Simulation summary

## CuInP₂S₆-type monolayer of CuInP₂Se₆, at +2% biaxial strain, in a form with the mobile ion in the middle plane, moved towards the other metal, on the polar form's lattice
DFT-r2SCAN results
remark: not checked against measurements
energy relative to the polar form: 144.09 meV per 10-atom cell